r²SCAN with HSE06 band edges predicts that interstitial As in beta-Si3N4 (P63/m) (remark: further charges may be stable) has a (0/-1) level relative to the valence band maximum of 3.35 eV, a (0/-1) level's depth below the conduction band minimum of 2.42 eV, a (-1/-3) level relative to the valence band maximum of 4.48 eV and a (-1/-3) level's depth below the conduction band minimum of 1.29 eV. DD-RSH-CAM gives N on Te's site in BaYCuTe3 (Cmcm) (site 4c at 0 0.93 0.25) a (0/-1) level relative to the valence band maximum of 0.02 eV and a (0/-1) level's depth below the conduction band minimum of 1.34 eV.